| Formula | Symmetry | System | Functional | Remark | Result |
|---|---|---|---|---|---|
| bare Cu(111) | - | reaction Ru(dmbd)(CO)3 → Ru(CO)3* + dmbd* (Ru(dmbd)(CO)3 = tricarbonyl(2,3-dimethylbutadiene)ruthenium) at a full inhibitor layer of 3-hexyne (bound by hexyne → C6H9* + ½ H2; 2.7 per nm²), less one molecule per cell,, 1.48 nm² cell | rev-vdW-DF2//r2SCAN+rVV10 | not checked against measurements; an unconfirmed saddle; the inhibitors move aside, over an unknown barrier | TS energy relative to separated reactants 0.66 eV; barrier height measured from the adsorbed state 1.39 eV |
| Cl⁺ + I + 2e⁻ channel in the electron ionization of gas-phase ICl | - | - | B2GP-PLYP-D3(BJ)//ωB97X-D3(BJ) | not checked against measurements | 0 K thermochemical limit for the reaction 14.85 eV |
| InGaZnO₄ | P2/m | (Fᵢ + Sn_Ga) complex, no cation disorder, lowest-energy defect geometry at each charge | HSE06 | not checked against measurements | (+1/0) CTL above the VBM 0.64 eV; pressure coefficient of ε(+1/0) − EV -33 meV/GPa; linear pressure coefficient of E_CBM − ε(+1/0) 56 meV/GPa |
| isolated Ne atom on free-standing pristine single-layer 1H-WSe₂ | - | - | rev-vdW-DF2 on r2SCAN+rVV10 geometries | r2SCAN+rVV10 missed its lab check on the few such cases measured; partly strain, at r2SCAN+rVV10's lattice constant | ETS − E_sheet − E_gas for permeation 7.48 eV; diffusion barrier through the sheet, starting from the physisorption site 7.53 eV; barrier from the energy minimum inside the pore to the highest point along the translocation pathway 0.23 eV |
| HfCp(NMe2)3 adsorbed on bare Ru(0001) | - | not dissociated, surface concentration 0.99E14 cm-2 | vdW-DF2 | the same calculation in r2SCAN+rVV10 missed its lab check | adsorption energy E_ads (negative = exothermic) -1.16 eV |
| hydroxylated (1̄11) surface of monoclinic HfO₂ with 2.3 terminal and 2.3 bridging OH groups per nm² | - | Cl atom (in Cl2Hf; bonded to Hf, and to Hf of the surface) of the adsorbed product of the step O-H* + O-HfCl3* → (O)2HfCl2* + HCl (earlier: HfCl4 binds at O-H and loses Cl as HCl), adsorbed at a surface density of 0.76 × 10¹⁴ per cm² | HSE06 ΔSCF on r2SCAN+rVV10 geometries | not checked against measurements; the product may have lower forms | Cl 2p3/2 binding energy shift relative to Cl bonded to Hf in gas-phase HfCl₄ -1.47 eV |
| water-induced Si–Si bond scission in the Si(OH)₃-SiH₃ cluster model of silicon in aqueous solution | - | +2 explicit H2O, pure H2O, associative | LC-ωPBE-D3(BJ)/SMD//B3LYP-D4 | this method missed its lab check; the change with temperature is unreliable | common logarithm of the transition-state theory (TST) rate per bond per second in pure water at 80 °C -4.8; common logarithm of the transition-state theory (TST) rate per bond per second in pure water at 160 °C -2.9 |
| Gd-substituted m-phase ZrO₂ (P21/c) with a Gd cation fraction of 6.25% and a compensating O-vacancy fraction of 1.56% | - | film constrained in plane to the (001) net of the polar phase, biaxially strained by 0%, own lowest-energy orientation, alloy modeled by one Zr₃₀Gd₂O₆₃ SQS | r²SCAN | not checked against measurements | smallest of the three pseudocubic lattice parameters 5.099 Å; median of the three pseudocubic lattice parameters 5.292 Å; longest pseudocubic lattice constant 5.349 Å |
| Hf₀.₅Zr₀.₅O₂:Mg (Pca2₁, 3.12% cation-site substitution, 1.56% of O sites vacant for charge balance) | - | relaxed lattice parameters and positions (zero stress), one Zr₁₆Hf₁₅MgO₆₃ SQS, no configurational averaging | HSE06 | not checked against measurements | average high-frequency dielectric constant ε∞ 4.49 |
| W | - | V_W migration, path: a nearest-neighbour hop | GGA-PBEsol | this method missed its lab check | migration volume ΔVm = ∂Em/∂P 0.6 Å³; biaxial strain sensitivity of the activation energy for migration, (110) plane, tension positive, signed minimum over orientations -71 meV/%; maximum ∂Em/∂ε_biax over orientations, (110) plane, tensile strain positive 44 meV/%; change in migration barrier per unit tensile strain, uniaxial stress along [100] -5 meV/% |
| monoclinic (P21/c) ZrO2 | - | clamped to the polar phase's (001) plane at +2% biaxial strain, in its own lowest orientation | r2SCAN+rVV10 | - | monoclinic angle β 99.6 degrees; volume/cation 35.27 Å³; mean in-plane stress (tensile positive) -0.1 GPa |
| wurtzite GaN | P63mc | H on N's site, neutral, H relaxed off the site, like an interstitial beside a vacancy | HSE06 | from a small supercell, whose images affect the defect strongly | distance r(H–Ga) to the 4th nearest Ga (counting atoms neighbouring H or its site before relaxation) 2.76 Å; longitudinal spring constant between hydrogen and its 4th nearest gallium atom among the neighbors of its relaxed and initial positions 0.4 eV/Å² |